First-principles data

Within r2SCAN meta-GGA, an As dangling bond (backed by two Ga and one As) near the interface of Al2O3 on As-terminated GaAs(001) (1.6 Å into the GaAs from interface 2, the lower As-terminated (001) face of GaAs against Al2O3, total charge 0, reaction: As• + H2 → As-H + H) (remark: one path at one site in one model; the bonds that change differ from those named; the released atom ends up bonded, not free; not checked against measurements) is found to have an energy of the transition state relative to the neutral passivated site alone and a free H atom of -2.04 eV and an energy of the final state relative to the neutral passivated site alone and a free H atom of -2.28 eV.